## the gas-phase dissociation InCl2(OH2) → InCl2 + H2O
r2SCAN-D4//ωB97X-D3(BJ) results
remark: not checked against measurements
bond cleavage energy at 0 K: 0.66 eV

## gas-phase dissociation Ta(O)H(OiPr)2⁻ → Ta(O)H(OiPr)⁻ + OiPr
ωB97M-V//ωB97X-D3(BJ) results
remark: not checked against measurements; the ion is at best metastable; a dipole-bound anion wouldn't show in this basis
ΔE of dissociation at 0 K: 4.36 eV

## gaseous SiClI3, name: chlorotriiodosilane
ωB97M-V without VV10//ωB97X-D3(BJ) results
remark: not checked against measurements
isotropic static electronic polarizability: 21.1 Å^3

## an In vacancy with added H near the interface of amorphous Al2O3 on amorphous In3GaZn2O8, 2.3 Å into the amorphous In3GaZn2O8 from interface 1
DFT-HSE06 results
remark: one site in one model; a metastable level; the glass itself may hold the carrier; the defect moves or rebonds away from this site; includes a wider rearrangement of the stack; this method missed its lab check
E(-1/-2) − E_V, with E_V of amorphous In3GaZn2O8: 0.83 eV

## isolated neutral Zn–Lu atom pair, lowest-energy electronic solution found, classical scattering integral over the repulsive part of the pair potential, energy as E_CM
scalar-relativistic LDA results
remark: not checked against measurements
diffusion cross section at 100 eV: 4.28 Å²
diffusion cross section at 300 eV: 2.73 Å²
diffusion cross section at 1000 eV: 1.58 Å²
diffusion cross section at 3000 eV: 0.889 Å²

## amorphous phase of In-Ga-Zn-O with 1:1:4 cation stoichiometry, O atom (bonded to 3 Zn; to 4 Zn without the defect; 2.75 Å from the defect) at an O vacancy (charge +2; the missing O was bonded to 1 In, 1 Ga and 2 Zn; nearest metals Ga at 2.0 Å, Zn at 2.1 Å, Zn at 2.6 Å, In at 2.7 Å and Zn at 3.2 Å)
LAK on r2SCAN geometries results
remark: such values missed their lab check; a learned potential made the glass; includes a lasting rearrangement of the glass
C_Q(¹⁷O): 1.96 MHz

## an isolated pair of neutral F and Te atoms, lowest electronic state found, head-on collision, by centre-of-mass energy
scalar-relativistic ωB97M-V results
remark: not checked against measurements
apsis of the collision at 1 eV: 1.494 Å
apsis of the collision at 3 eV: 1.441 Å
apsis of the collision at 10 eV: 1.325 Å
apsis of the collision at 30 eV: 1.164 Å
apsis of the collision at 100 eV: 0.945 Å
apsis of the collision at 300 eV: 0.710 Å

## Ti(NMe2)4 adsorbed on Si(100)-(2×1), with one OH and one H on each dimer, and every OH on the same side of the row, adsorbed without dissociation, 0.85/nm²
r2SCAN+rVV10 results
slab deformation energy: 0.32 eV
adsorbate contribution to the deformation energy: 0.23 eV
interaction energy between the distorted adsorbate and distorted surface: -1.48 eV
nonlocal dispersion contribution to the adsorption energy: -0.60 eV

## reaction 7 Al(CH3CH(CH2)CH3)3(g) + TiCl4(g) → Al3Ti(s) + 4 Al(CH3CH(CH2)CH3)2Cl(g) + 13 CH3C(CH2)CH3(g) + 13/2 H2(g)
optB88-vdW//rev-vdW-DF2 results
remark: this method missed its lab check, putting depositions too far uphill
electronic reaction energy ΔE_r: 7.98 eV
free energy change of the reaction at 200 °C, 1 bar of each gas: -4.91 eV
free energy change of the reaction at 300 °C, 1 bar of each gas: -7.21 eV
free energy change of the reaction at 400 °C, 1 bar of each gas: -9.51 eV

## Pbca-HfO2 (antipolar orthorhombic polymorph), epitaxially strained to the (101) plane of the polar phase at -1% biaxial strain, in its own lowest-energy orientation
DFT-PBEsol results
remark: not checked against measurements
shortest lattice parameter of the pseudocubic cell: 4.968 Å
pseudocubic lattice parameter b_pc, with a_pc ≤ b_pc ≤ c_pc: 5.036 Å
long-axis lattice parameter of the pseudocubic cell: 5.211 Å

## F atom elimination from InF2Cl upon gas-phase electron capture to leave the InFCl⁻ anion
r2SCAN-D4//ωB97X-D3(BJ) results
remark: not checked against measurements
thermochemical threshold at 0 K: 1.23 eV

## a-Ga2O3, O atom (neighbours Ga at 1.78 Å (which has 4 O), Ga at 1.78 Å (4 O); 3.63 Å from the defect) at an O vacancy (charge 0; the missing O was bonded to 3 Ga; nearest metals Ga at 1.3 Å, Ga at 1.7 Å, Ga at 2.4 Å, Ga at 3.3 Å and Ga at 3.7 Å), broadening of 1 eV, energy axis shifted so the ZnO peak matches experiment
LAK with a full core hole on r2SCAN geometries results
remark: not checked against measurements; a learned potential made the glass
absolute height of the 1st of 4 peaks in the oxygen K-edge absorption spectrum: 0.97 Mb
σ_peak (O K-edge, 2nd of 4 peaks): 0.77 Mb
absolute height of the 3rd of 4 oxygen K-edge absorption peaks: 0.64 Mb
O K-edge absorption cross section at the 4th of 4 peaks: 0.53 Mb